Q: What does r²SCAN+rVV10 give for InSbTe3 in Pnma?
A: The B<sub>0</sub> is 18 GPa.

Q: What does revTPSS give for orthorhombic Sc<sub>3</sub>Ge<sub>4</sub> in No. 63?
A: The calculated density is 5.43 g/cm³ and the DOS at E<sub>F</sub> is 0.32 per eV per atom.

Q: What does HSE06 give for monoclinic BiSc<sub>6</sub>S<sub>3</sub> in No. 11?
A: The calculated bandgap is 0.00 eV.

Q: What does r2SCAN give for orthorhombic Mn<sub>3</sub>Co<sub>4</sub>Ge<sub>6</sub> in No. 35?
A: The mean atomic volume is 13.3 Å3/atom.

Q: What does r2SCAN give for rhombohedral Y<sub>2</sub>Ti<sub>2</sub>Co<sub>15</sub> in No. 166?
A: The magnetization M is 1.12 Bohr magnetons per atom.

Q: What does r²SCAN+rVV10 give for monoclinic CrSb<sub>7</sub>As<sub>24</sub>Te<sub>48</sub> in No. 8?
A: The B<sub>0</sub> is 23 GPa.

Q: What does r²SCAN+rVV10 give for the point defect Ni<sub>i</sub> in wurtzite magnesium telluride?
A: The binding energy of a single interstitial Ni atom is -1.91 eV, the lattice volume expansion due to a single nickel interstitial is -1.0 Å3 and the ΔM<sub>tot</sub> of the cell on adding one Ni atom is 0.00 μB.

Q: What does r²SCAN+rVV10 give for monoclinic In<sub>6</sub>Te<sub>7</sub> in No. 11?
A: The E<sub>f</sub> is -0.38 eV per atom.

Q: What does derived from r²SCAN, and from the RPA on the lowest face (on RPBE's orbitals, with r²SCAN's relaxation) give for LaPd2Ga3 in P6/mmm?
A: The shear modulus × atomic spacing / surface energy (RPA) is 9.7.

Task: estimate the r²SCAN+rVV10 result for the (001) surface of CdMoTeO6 in P-421m.
Answer: specific surface energy 0.28 J/m^2

Task: estimate the MS2 result for L13 Pt<sub>3</sub>Cu.
Answer: E<sub>f</sub> -0.12 eV per atom

Task: estimate the r2SCAN result for NdMgHg in P-62m.
Answer: mean atomic volume 26.1 Å3/atom

Q: What does r2SCAN give for the point defect C<sub>i</sub> in orthorhombic triiron boride in No. 62?
A: The binding energy of a single interstitial C atom is -1.53 eV, the lattice volume expansion due to a single carbon interstitial is 4.9 Å3 and the ΔM<sub>tot</sub> of the cell on adding one C atom is -1.33 μB.

Q: What does r²SCAN+rVV10 give for a (11-20)-oriented surface of rhombohedral CdGa<sub>4</sub>Sb<sub>4</sub>Se in No. 160?
A: The ionization potential (IP) is 4.92 eV.

Task: estimate the r2SCAN result for a (0001)-oriented surface of hexagonal SmCuCd in No. 189.
Answer: specific surface energy 1.19 J/m^2

Q: What does r²SCAN+rVV10 give for monoclinic MnVTe<sub>3</sub> in No. 11?
A: The calculated density is 6.40 g/cm³, the decomposition energy (negative if stable) is 40 meV/atom, the atomization energy per atom is 3.67 eV per atom and the DOS at E<sub>F</sub> is 0.37 per eV per atom.

Task: estimate the r²SCAN+rVV10 result for SnGeTe2 in R3m (no spin).
Answer: E<sub>f</sub> -0.15 eV per atom

Task: estimate the a hydrogen-like model (on r²SCAN's band mass) result for the point defect Zn<sub>i</sub> in orthorhombic calcium titanium oxide (remark: a hydrogen-like estimate).
Answer: E<sub>C</sub> − E<sub>D</sub> 0.00 eV and distance of the deepest charge transition level from the closer band edge 0.00 eV

Q: What does r²SCAN+rVV10 give for orthorhombic Ge<sub>2</sub>N<sub>3</sub>H in No. 36?
A: The hole polaron level above the VBM is 1.07 eV and the self-trapping energy E<sub>ST</sub> of a hole is 0.32 eV.

Task: estimate the DD-r²SCANH with spin-orbit coupling result for NaInSi<sub>2</sub>O<sub>6</sub> pyroxene.
Answer: calculated bandgap 7.72 eV

Q: What does r2SCAN give for orthorhombic Co<sub>2</sub>NiGe<sub>2</sub> in No. 51?
A: The largest site-resolved magnetic moment is 0.59 μB, the spontaneous magnetization is 0.14 T, the absolute value of the spin polarization at E<sub>F</sub> is 6 % and the FM stabilisation energy against the most favourable competing order is 7 meV per magnetic atom.

Task: estimate the HSE06 result for trigonal La<sub>10</sub>MgTi<sub>7</sub>O<sub>30</sub> in No. 143.
Answer: calculated bandgap 3.73 eV

Task: estimate the HSEsol result for monoclinic ordered Mg<sub>0.25</sub>Zn<sub>0.75</sub>Te<sub>0.9375</sub>Se<sub>0.0625</sub> in No. 8.
Answer: magnetization M 0.00 Bohr magnetons per atom

Q: What does r2SCAN give for a (013)-oriented surface of orthorhombic Gd<sub>2</sub>AgIn<sub>3</sub> in No. 25?
A: The specific surface energy is 1.04 J/m^2.

Task: estimate the r2SCAN result for a (100)-oriented surface of orthorhombic Cu<sub>2</sub>GeTe<sub>2</sub>S in No. 44.
Answer: specific surface energy 0.34 J/m^2

Q: What does HSE06 give for wadeite (K<sub>2</sub>ZrSi<sub>3</sub>O<sub>9</sub>)?
A: The E<sub>f</sub> is -2.94 eV per atom.
As measured, it has a formation enthalpy of -4569.9 kJ/mol (wadeite, 298 K, drop-solution calorimetry).

Task: estimate the r²SCAN+D4 result for Sb4SiTe7 in P-3m1.
Answer: mean atomic volume 31.5 Å3/atom

Q: What does r2SCAN give for the point defect He<sub>i</sub> in monoclinic ordered In<sub>0.75</sub>Al<sub>0.25</sub>N in No. 8?
A: The binding energy of a single interstitial He atom is -1.31 eV, the lattice volume expansion due to a single helium interstitial is 3.2 Å3 and the ΔM<sub>tot</sub> of the cell on adding one He atom is 0.00 μB.

Task: estimate the r2SCAN result for tetragonal PtAl<sub>5</sub> in No. 140.
Answer: calculated density 5.44 g/cm³, decomposition energy (negative if stable) 36 meV/atom, atomization energy per atom 4.39 eV per atom and DOS at E<sub>F</sub> 0.17 per eV per atom

Task: estimate the r2SCAN result for β-potassium bismuth sulfide.
Answer: B<sub>0</sub> 43 GPa

Task: estimate the RPBE result for the (010) surface of NiP in Pbca (remark: on (010), next to Ni).
Answer: activation barrier E<sub>a</sub> for dissociating gaseous CH<sub>4</sub> on the surface, calculated with the RPBE functional 2.07 eV, DFT-RPBE transition state energy for dissociative chemisorption of CH<sub>4</sub> 2.07 eV and RPBE dissociative adsorption energy of CH<sub>4</sub> (adjacent fragments) 1.98 eV

Task: estimate the r²SCAN+U result for monoclinic Y<sub>15</sub>ScMo<sub>16</sub>O<sub>48</sub> in No. 8.
Answer: mean atomic volume 12.3 Å3/atom